First-principles data

Within PBEsol at r2SCAN's lattice, P on N's site next to a vacancy of N in wurtzite GaN (space group P63mc) (charge +1, C1 symmetry) is found to have a mean distance from P to 4 Ga neighbours (for the defect's P) of 2.218 Å.